Within HSE06 hybrid DFT, HfNi2Si2 in I4/mmm, tetragonal is found to have a formation energy of -0.82 eV per atom.
Within PBEsol+D3(BJ), Ag3InGa2O6 in C2/m (remark: doubtful: it includes the strain energy of another functional's geometry) is found to have a formation energy of -1.25 eV per atom.
Within r2SCAN meta-GGA, AlWO4 in Cmmm, orthorhombic is found to have a formation energy of -2.69 eV per atom.
Within r2SCAN meta-GGA, Sr2MgBi2 in Cmc21, orthorhombic is found to have a formation energy of -0.97 eV per atom.